DFT results

Compound	Space group	Case	experimental value	Method	Result
tetragonal BaC<sub>2</sub>	I4/mmm	-	-	HSE06@PBE	calculated band gap 2.80 eV
tetragonal Ba<sub>3</sub>ZrOsO<sub>7</sub>	I4mm	-	-	r2SCAN+rVV10	electronic DOS in a window of about ±0.4 eV centered on the Fermi energy 0.178 states/eV per atom; near-E<sub>F</sub> spin polarization -44.25 %; largest atomic spin magnetic moment 0.959 Bohr magnetons
tetragonal YRu<sub>2</sub>Si<sub>2</sub>	I4/mmm	-	-	PBEsol	electronic DOS in a window of about ±0.2 eV centered on the Fermi energy 0.508 states/eV per atom
monoclinic SnPbBr<sub>4</sub>	P2/m	+5.4% shear, axes [010] and [001]	-	LDA	average electron effective mass 0.37 mₑ
tetragonal In<sub>3</sub>GaTe<sub>4</sub>	I-42m	-	-	PBEsol	softest optical mode frequency at q = 0 (negative if unstable) -29.87 1/cm
trigonal Sn<sub>2</sub>ZnSe<sub>3</sub>	P-3m1	-	-	PET-OMAD-S (machine-learned potential)	volume 23.4 Å³/atom
rhombohedral TlNdTe<sub>2</sub>	R-3m	in the unit cell of CsNdTe<sub>2</sub>	-	WC	net spin moment 0.75 μ_B/atom
wurtzite GaN	P6<sub>3</sub>mc	-	band gap = 3.39 eV (2H, direct)	LDA	calculated smallest valence-to-conduction band gap at the same k-point 2.133 eV